We ran r²SCAN+rVV10 on WZ Al$_{0.86}$B$_{0.14}$N(0001) between N-terminated WN(0001) plates with no voltage across them (8 cation planes thick, ordered alloy with zigzag chains of the rarer cation, NiAs-type WN strained to fit the film, abrupt single-domain model, at the interface that the polarization points toward) (remark: not checked against measurements; the electrode is strained by up to 5.5%; an electrode reconstructed) and found that its d$_{int}$ (last cation plane of the film to first plane of the electrode) is 1.82 angstrom, its electrode rumpling (first atomic layer) is 0.11 angstrom, its Bader charge per unit area of the electrode half nearer the interface is -7.94 e/nm², its mean N Bader charge (outermost N sites of the film) is -2.31 e and its maximum protrusion of film nitrogen beyond the film's outermost cations is -0.54 angstrom. We ran r2SCAN on nitrogen in an interstitial position in zircon-type ZrSiO$_{4}$ (remark: the spin is unsure; a lower state may be missing) and found that its unpaired-spin count for q = +5 is 0.0, its unpaired-spin count for q = +4 is 1, its unpaired-spin count for q = +3 is 0.0, its unpaired-spin count for q = +1 is 0.0, its unpaired-spin count for q = 0 is 1 and its unpaired-spin count for q = -1 is 0.0. We ran DD-r²SCAN + one-dimensional multiphonon theory with HSE06 coupling on a vacancy–germanium defect pair (V$_{\mathrm{Ga}}$–Ge$_{\mathrm{Ga}}$) in GaN (net spin 1 μB at charge -1 and 0 μB at charge -2) (remark: such values missed their lab check badly, and real capture can be far faster) and found that its electron capture cross section by direct multiphonon emission at room temperature for the defect in charge state -1 is 2.3e-20 cm². We ran HSE06 on r²SCAN geometries on an O atom (bonded to 3 Ga; 2.74 Å from the defect) at interstitial H (charge -1; as a hydroxyl; nearest metals Ga at 2.2 Å, In at 2.6 Å, Ga at 2.8 Å, Ga at 2.8 Å and Ga at 3.1 Å) in amorphous ternary oxide containing indium and gallium in a mole ratio of 1 to 5 (remark: such values missed their lab check; a learned potential made the glass; metals trap two of the electrons, and in HSE06 such forms are almost never as stable as charge +1; includes a lasting rearrangement of the glass) and found that its ¹⁷O quadrupolar coupling constant C_Q is 5.74 MHz. When a tellurium–germanium defect pair (Te$_{\mathrm{Si}}$–Ge$_{\mathrm{Si}}$) in Si (charge +1, spin 1/2, about C3v symmetry, nucleus: Si with 4 Si at 2.35 to 2.36 Å, 5.73 Å from the atom with the most spin, mean of 3 alike) is calculated with PBEsol on HSE06 geometries (remark: probably depends on the cell's size; sensitive to the k-mesh), the ∫(ρ↑ − ρ↓) dV over the atom's Voronoi cell is 0.005 electrons. When molybdenum-site barium in alpha-MoTe$_{2}$ (with the pure elements as reservoirs) is calculated with rev-vdW-DF2 with HSE06 band edges (remark: not converged with the cell's size; not checked against measurements), the midgap formation energy is 1.84 eV and the ground-state defect charge for E$_{F}$ − E$_{V}$ = E$_{g}$/2 is -1 e. We ran HSE06 on r²SCAN geometries on substitutional S on the N site at a perfect basal ⟨a⟩ screw dislocation in hexagonal AlN (space group P6$_{3}$mc, No. 186) (Burgers vector 1/3⟨11-20⟩, line along ⟨11-20⟩, core structure: shuffle set, in the middle of a six-membered ring, one defect per 12.4 Å of line) (remark: the same calculation in r2SCAN missed its lab check in Si) and found that its segregation energy to the dislocation for charge state +1, sign chosen so that positive means attraction is 1.23 eV. We ran HSE06 on Cr on Si's site in zinc-blende SiGe (space group F-43m) (an ordered alloy, charge -1, spin 3/2, about C3v symmetry, nucleus: Si with 4 Ge at 2.37 to 2.41 Å, 3.87 Å from the atom with the most spin, mean of 3 alike) (remark: may be spin-contaminated) and found that its ∫(ρ↑ − ρ↓) dV over the atom's Voronoi cell is -0.003 electrons, its net s-electron spin within the atom's projector augmented-wave sphere is 0.001 electrons and its atomic p spin population ρ$_{p}$ (PAW sphere) is -0.004 electrons. When a silicon–carbon defect pair (Si$_{\mathrm{Al}}$–C$_{\mathrm{O}}$) in alpha-Al$_{2}$O$_{3}$ (space group R$\bar{3}$c, No. 167) (charge 0, spin 1/2, about C1 symmetry, nucleus: Al with 5 O at 1.88 to 2.02 Å and 1 C at 1.92 Å, 1.92 Å from the atom with the most spin) is calculated with PBEsol on HSE06 geometries (remark: the isotropic part lacks core polarization), the ²⁷Al isotropic hyperfine coupling constant is -15.9 MHz and the b(²⁷Al) = (A$_{∥}$ − A$_{iso}$)/2 is 2.53 MHz. When Sn on Ga's site near the interface of amorphous Al2O3 on amorphous InGaZnO4 (2.5 Å into the amorphous InGaZnO4 from interface 2, at a site bonded to 4 O, Fermi level at the VBM of amorphous InGaZnO4, against grey Sn and α-Ga) is calculated with HISS (remark: one site in one model; not converged with the cell's size; a hybrid's energy for a metal is a doubtful reference; not checked against measurements), the E^f (q = +1) is -1.10 eV. We ran RPBE//rev-vdW-DF2 on the reaction Ni(CH3CH(CH2)CH3)(tmeda)Cl* → Ni(tmeda)Cl* + CH3CH(CH2)CH3* on Al-terminated NiAl(100) (tmeda: tetramethylethylenediamine) (remark: this method puts whole depositions too far uphill) and found that its reaction energy at infinite separation of the adsorbed species is -3.21 eV. When an O atom (bonded to 1 In and 2 Ga; 2.30 Å from the defect) at an O vacancy holding one H (charge -1; as H on metal; the missing O was bonded to 2 In and 2 Ga; nearest metals Ga at 1.9 Å, In at 2.1 Å, In at 2.2 Å, Ga at 2.3 Å and Ga at 3.6 Å) in amorphous ternary oxide containing indium and gallium in a mole ratio of 1 to 1 is calculated with r2SCAN (remark: such values missed their lab check; a learned potential made the glass; metals trap two of the electrons, and in HSE06 such forms are almost never as stable as charge +1), the ¹⁷O quadrupolar coupling constant C_Q is 5.11 MHz and the asymmetry η$_{Q}$ of the quadrupole coupling tensor is 0.22.